Cu2B2SeS3 (space group C2) / the study of doping limits (r²SCAN, against HSE06's band edges) / n-type Fermi-level limit below E$_C$: 1.68 eV / p-type doping limit above the VBM: -0.70 eV / lesser of the p-type doping limit above E$_V$ and the n-type doping limit below E$_C$: -0.70 eV
CaMg2Rh (space group Pnma), (101) surface / r2SCAN / specific surface energy: 0.85 J/m^2
MgGeAs$_2$ (space group I$\bar{4}$2d) / HSEsol / enthalpy of formation: -0.33 eV per atom
Ti$_7$SiN$_8$ (space group Fm$\bar{3}$m) / r2SCAN / net magnetic moment μ: 0.00 μB/atom
Ba$_5$(BO$_3$)$_3$Cl (space group C222$_1$), (010) surface / r2SCAN (remark: may be polar) / specific surface energy: 0.83 J/m^2
HgCd$_2$Te$_3$ (space group Cc), (13$\bar{3}$) surface / r²SCAN+rVV10 / specific surface energy: 0.33 J/m^2
monazite-type PrVO$_4$, hydrogen interstitial defect / r²SCAN+rVV10, against HSE06's band edges (remark: 4f levels left out) / depth of the deepest CTL from the closest band edge: 1.32 eV / donor CTL below the CB minimum: 1.32 eV / acceptor level above the VBM: 4.75 eV / E$_f$(H_i⁺, E$_F$ = E$_{VBM}$): -2.31 eV
Ga$_4$PbSb$_2$Te (space group I$\bar{4}$2m) / QSGW with the vertex / QP energy gap at the vertex-corrected QSGW level: 0.47 eV / vertex-corrected QSGW direct band gap: 0.47 eV
Sr$_2$SnSe$_3$F$_2$ (space group Pnma) / r2SCAN / enthalpy of formation: -2.35 eV per atom
La$_4$O$_4$S$_3$ (space group Amm2) / r²SCAN+rVV10 / B$_0$: 89 GPa
Bi3SbSe6 (space group P21/m) / r²SCAN+rVV10 / theoretical density: 6.94 g/cc / E$_{hull}$ (compound itself excluded from the hull): 24 meV/atom / cohesive energy (E$_{coh}$): 3.04 eV per atom
Zr3TlC (space group Pm-3m) / r2SCAN / calculated VBM–CBM gap: 0.00 eV